Simulation summary

| Formula | Symmetry | Theory | Remark | Result |
|---|---|---|---|---|
| Y2NbCo2 | Immm | r²SCAN | With all its spins parallel, the crystal lies 10 meV per spin above this order in r2SCAN, which is far less than in the model. So its spins don't follow the model, and none of these values can be relied on | mean spins by Hirshfeld partitioning (Co) 0.82 μB |
| SrCoZn3 | Pm-3m | r²SCAN | The state that began with all its spins parallel has lost its moments, and lies 37 meV per spin above this order in r2SCAN, which is far less than parallel spins do in the model. So its spins don't follow the model, and none of these values can be relied on | mean spins by Hirshfeld partitioning (Co) 1.05 μB |
| Ca2CoCuN | P4/mmm | r²SCAN | - | mean spins by Hirshfeld partitioning (Co) 1.22 μB |
| V6FeSi | Pm-3 | r²SCAN | - | mean spins by Hirshfeld partitioning (Fe) 1.45 μB |